{"compound": "AlB₄N₅", "space_group": "R3m", "method": "r2SCAN meta-GGA", "remark": "without LO-TO splitting", "highest zone-center phonon frequency [cm-1]": 1266}
{"compound": "AlZn₂Ba₂", "space_group": "Immm", "method": "PET-MAD-S 1.6 (machine-learned potential)", "remark": "without LO-TO splitting", "highest zone-center phonon frequency [cm-1]": 272}
{"compound": "AgMg₂BaSi", "space_group": "I4mm", "method": "DFT (PBEsol)", "remark": "without LO-TO splitting", "highest zone-center phonon frequency [cm-1]": 281}
{"compound": "GaTi₂N", "space_group": "R3̄m", "system": "under 20 GPa", "method": "HSE06 hybrid DFT", "remark": "without LO-TO splitting", "highest zone-center phonon frequency [cm-1]": 687}
{"compound": "MgRh2CuB", "space_group": "P4/mmm", "method": "DFT (PBEsol)", "remark": "without LO-TO splitting", "highest zone-center phonon frequency [cm-1]": 668}
{"compound": "Sc6InAlN8", "space_group": "R3m", "method": "DFT (PBEsol)", "remark": "without LO-TO splitting", "highest zone-center phonon frequency [cm-1]": 679}
{"compound": "Ga₆Ir₂CeLa", "space_group": "Amm2", "system": "(001) in-plane biaxial strain of +1%", "method": "r2SCAN meta-GGA", "remark": "without LO-TO splitting", "highest zone-center phonon frequency [cm-1]": 252}
{"compound": "Sn₆SiO₈", "space_group": "F4̄3m", "system": "under 7.5 GPa", "method": "HSE06 hybrid DFT", "remark": "without LO-TO splitting", "highest zone-center phonon frequency [cm-1]": 921}
{"compound": "SrBr₂", "space_group": "Fm3̄m", "system": "at the lattice parameters of BaBr₂", "method": "r2SCAN meta-GGA", "remark": "without LO-TO splitting", "highest zone-center phonon frequency [cm-1]": 92}
{"compound": "B₃PAsSb", "space_group": "P3m1", "method": "DFT (PBEsol)", "remark": "without LO-TO splitting", "highest zone-center phonon frequency [cm-1]": 778}
{"compound": "FeRu₂Hf₃", "space_group": "P4/mmm", "method": "MACE-MPA-0 (machine-learned potential)", "remark": "without LO-TO splitting", "highest zone-center phonon frequency [cm-1]": 227}
{"compound": "Ta5Fe", "space_group": "P4/mmm", "system": "-1.2% biaxial strain in the (100) plane", "method": "DFT (PBEsol)", "remark": "without LO-TO splitting", "highest zone-center phonon frequency [cm-1]": 233}
{"compound": "IrLiRb₂Br₆", "space_group": "P3̄m1", "method": "HSE06 hybrid DFT", "remark": "without LO-TO splitting", "highest zone-center phonon frequency [cm-1]": 260}
{"compound": "Ir4NiSi2", "space_group": "R-3m", "system": "+4.5% biaxial strain in the (0001) plane", "method": "HSE06 hybrid DFT", "remark": "without LO-TO splitting", "highest zone-center phonon frequency [cm-1]": 394}
{"compound": "NiRuLaP₂", "space_group": "I4̄m2", "method": "HSE06 hybrid DFT", "remark": "without LO-TO splitting", "highest zone-center phonon frequency [cm-1]": 391}
{"compound": "Na2TiCl6", "space_group": "P-3m1", "method": "PET-OMat-S (machine-learned potential)", "remark": "doubtful: it relaxed to a cell whose proportions differ from the given one's by over 8%; without LO-TO splitting", "highest zone-center phonon frequency [cm-1]": 339}
{"compound": "Hg₄CdMgTe₆", "space_group": "P3m1", "system": "(0001) in-plane biaxial strain of +1.5%", "method": "GAM", "remark": "without LO-TO splitting", "highest zone-center phonon frequency [cm-1]": 236}
{"compound": "NiRuSrO₆", "space_group": "P312", "method": "DFT (PBEsol)", "remark": "without LO-TO splitting", "highest zone-center phonon frequency [cm-1]": 688}
{"compound": "NbAu4", "space_group": "I4/m", "system": "-2.4% uniaxial strain along [001], other dimensions held", "method": "DFT (PBEsol)", "remark": "without LO-TO splitting", "highest zone-center phonon frequency [cm-1]": 178}
{"compound": "B19 TiPd", "space_group": "Pmma", "system": "+1.2% biaxial strain in the (100) plane", "method": "r2SCAN meta-GGA", "remark": "without LO-TO splitting", "highest zone-center phonon frequency [cm-1]": 241}
{"compound": "ordered GaP₀.₆Sb₀.₄", "space_group": "R3m", "method": "DFT (PBEsol)", "remark": "without LO-TO splitting", "highest zone-center phonon frequency [cm-1]": 354}
{"compound": "Co₂TaTiSi₂", "space_group": "Amm2", "system": "(010) in-plane biaxial strain of -2.4%", "method": "DFT (PBEsol)", "remark": "without LO-TO splitting", "highest zone-center phonon frequency [cm-1]": 430}
{"compound": "Cu3Au-type Pt₃V", "system": "+2% strain along the [111] axis, no transverse cell relaxation", "method": "PET-OMat-S (machine-learned potential)", "remark": "without LO-TO splitting", "highest zone-center phonon frequency [cm-1]": 170}
{"compound": "Al₂CuCo₃", "space_group": "P4mm", "system": "+3% biaxial (001) strain at constant perpendicular cell length", "method": "MACE-MPA-0 (machine-learned potential)", "remark": "without LO-TO splitting", "highest zone-center phonon frequency [cm-1]": 258}